Calculated properties

When MnCoAs2 (Pnnm) is calculated with DFT (r2SCAN), the ⟨μ_spin(Mn)⟩ including induced moments is 3.3 μ_B and the ⟨μ_spin(Co)⟩ including induced moments is 0.98 μ_B.